Simulation summary

Crystal  Symmetry  Case  Theory  Remark  Result
rhombohedral LaAlO3  R-3c, rhombohedral  strontium on the lanthanum site (SrLa)  r²SCAN  -  Bader charge of the Sr atom in charge state -1 1.60 e
SrF2 (111) surface  -  top Sr atom (originally bonded to 7 F) carrying 2 py (py = pyridine), 1.29 nm² supercell  r2SCAN+rVV10  a state may be metastable; crowded by its periodic images  Sr Bader charge 1.73 e; combined Bader charge of the ligands 0.02 e; displacement of the Sr atom away from the surface 0.23 Å; minimum bond length of the Sr atom to the surface 2.49 Å; number of remaining Sr–surface bonds 7